Calculated properties

compound, space group, system, functional, remark, result
Ga3InP3Sb, Pmm2, "neutral Sb-on-In antisite (Sb(In)), 32-atom cell, μi = μi(pure element)", TM, doubtful: it includes the strain energy of another functional's geometry, defect formation energy 1.21 eV
PdPt3Ni4Sn8 intermetallic, I4mm, -, DFT-r2SCAN, doubtful: the cell and its end members may not have kept one structure, energy of mixing from PdNiSn2 and PtNiSn2 in the P4mm structure -0.041 meV/atom